Calculated properties

Q: What does r2SCAN+rVV10 give for HfZr in P4/mmm?
A: The elastic shear modulus is 41 GPa and the elastic modulus is 108 GPa.